compound & symmetry & system & theory & remark & result \\
\hline
Rb2SnZn2Te4 & C2/m & - & r²SCAN+SOC & doubtful & mean electron effective mass 0.37 m_e \\
LaAu2Si2 & I4/mmm & - & TM & - & density of states within about 0.2 eV of the Fermi level 0.257 states/eV per atom \\
tetragonal Pd3 Rh1 & I4/mmm & - & DFT-r2SCAN & doubtful & Drude plasma energy (along c) 5.225 eV \\
monoclinic ordered Sn$_{0.25}$Si$_{0.25}$Ge$_{0.5}$ & Pm & +2% uniaxial strain along [010], other dimensions held & PET-OMAD-S (machine-learned potential) & - & energy relative to the unstrained cell 3.202 meV/atom; uniaxial stress, positive in tension 2.006 GPa \\